crystal; symmetry; case; functional; remark; result
ScBiSe; P4/nmm; neutral bismuth antisite on the selenium site, 24-site supercell; HSEsol; -; average DOS within approximately ±0.4 eV of the Fermi level 0.382 states/eV per atom
Ta4Nb4CN3; P3m1; neutral native nitrogen interstitial, 48-site supercell; r2SCAN+SOC; -; average DOS within approximately ±0.4 eV of the Fermi level 0.414 states/eV per atom
LaIrIn4; Pmma; -; TM; doubtful: the average over energy may be far from the value at the Fermi level itself, and can even change the other way; average DOS within approximately ±0.4 eV of the Fermi level 0.422 states/eV per atom
FePt3; P4/mmm; iron-site iridium, 1/8 substitution; r²SCAN; -; "average DOS within approximately ±0.4 eV of the Fermi level 0.829 states/eV per atom; spin polarization around the Fermi energy -2.62 %; total spin magnetic moment of the cell 4.809 Bohr magnetons; largest local magnetic moment (spin contribution) 3.535 Bohr magnetons"
Pd2PtB2; C2; -; GGA-PBEsol; -; "average DOS within approximately ±0.4 eV of the Fermi level 0.157 states/eV per atom; isotropic shear modulus μ (Hill approximation) 68.69 GPa; Young's modulus (Voigt–Reuss–Hill average) 186.6 GPa; maximum zone-centre phonon frequency ω_max of the modelled cell 622.5 1/cm; mixing energy relative to Pt3B2 and Pd3B2 in the R-3c structure -15.37 meV atom⁻¹; Poisson's ratio from the Hill-averaged bulk and shear moduli 0.358"
IrNiCuAlGa2; I4mm; -; r²SCAN; -; "average DOS within approximately ±0.4 eV of the Fermi level 0.275 states/eV per atom; mixing energy relative to IrNiCuAl3 and IrNiCuGa3 in the P4mm structure 8.925 meV atom⁻¹"
delafossite PdCoO2; R-3m; Be substituting for Co, 1 in 7; r²SCAN; -; average DOS within approximately ±0.4 eV of the Fermi level 0.229 states/eV per atom
YSc4; C2/m; -; r²SCAN; -; average DOS within approximately ±0.4 eV of the Fermi level 1.765 states/eV per atom
TaCrGa; C2/m; chromium-site manganese, 1/12 substitution; r2SCAN+rVV10; -; average DOS within approximately ±0.4 eV of the Fermi level 0.684 states/eV per atom
Zr2PtNiGe4; Pm; germanium-site antimony (next to 2 Ni and 1 Pt), 1/16 substitution; r²SCAN; -; average DOS within approximately ±0.4 eV of the Fermi level 0.477 states/eV per atom
Co2Pd3Ni3; Cm; palladium-site aluminum (next to 4 Co, 5 Ni and 3 Pd), 1/9 substitution; HSE06; -; "average DOS within approximately ±0.4 eV of the Fermi level 0.274 states/eV per atom; spin polarization around the Fermi energy -26.60 %; total spin magnetic moment of the cell 22.25 Bohr magnetons; largest local magnetic moment (spin contribution) 2.241 Bohr magnetons"
TiRh4Al3; P4/mmm; neutral aluminum-site vacancy (site 3 of 3), 32-site supercell; GGA-PBEsol; -; average DOS within approximately ±0.4 eV of the Fermi level 0.380 states/eV per atom
BaCu2Al3; P6/mmm; -; r²SCAN; -; average DOS within approximately ±0.4 eV of the Fermi level 0.340 states/eV per atom
Nb2C; P-3m1; niobium-site strontium, 1/18 substitution; HSE06; -; average DOS within approximately ±0.4 eV of the Fermi level 0.364 states/eV per atom
SnSi6C2Ge5; P1; neutral carbon-site vacancy (next to 3 Si and 1 Sn), 28-site supercell; HSE06; -; average DOS within approximately ±0.4 eV of the Fermi level 0.151 states/eV per atom
CaMg5Pt6; Cmmm; magnesium-site lead (site 2 of 3), 1/15 substitution; HSE06; -; average DOS within approximately ±0.4 eV of the Fermi level 0.198 states/eV per atom
Ag7Cu; P4/mmm; neutral copper-site vacancy, 32-site supercell; r²SCAN; -; average DOS within approximately ±0.4 eV of the Fermi level 0.270 states/eV per atom
Pt2CuAl; I4/mmm; aluminum-site tin, 1/8 substitution; r²SCAN; -; average DOS within approximately ±0.4 eV of the Fermi level 0.239 states/eV per atom
Fe5Co3; P4/mmm; neutral cobalt-site vacancy (site 1 of 2), 32-site supercell; r2SCAN+rVV10; -; "average DOS within approximately ±0.4 eV of the Fermi level 0.371 states/eV per atom; spin polarization around the Fermi energy -30.20 %; total spin magnetic moment of the cell 75.23 Bohr magnetons; largest local magnetic moment (spin contribution) 3.043 Bohr magnetons"
Sr4Cu3Ga; Pmm2; -; HSE06; -; average DOS within approximately ±0.4 eV of the Fermi level 0.562 states/eV per atom
WTi2C2Si; P6_3/mmc; -; GGA-PBEsol; -; average DOS within approximately ±0.4 eV of the Fermi level 0.461 states/eV per atom
CaZnSi; P6_3/mmc; -; r²SCAN; -; average DOS within approximately ±0.4 eV of the Fermi level 0.233 states/eV per atom
Sc3ZrGa12; P4/mmm; -; HSE06; -; average DOS within approximately ±0.4 eV of the Fermi level 0.309 states/eV per atom
Cu2MnSbS4; I-42m; -; GGA-PBEsol; -; "average DOS within approximately ±0.4 eV of the Fermi level 0.332 states/eV per atom; spin polarization around the Fermi energy 54.43 %; largest local magnetic moment (spin contribution) 3.563 Bohr magnetons"